Calculated properties

With vdW-DF3-opt1, we obtain for the (100) surface of CaPdGa2Ge (space group I4mm) (6.2 Å film) a density of states within about 0.2 eV of the Fermi energy of 0.492 states/eV per atom.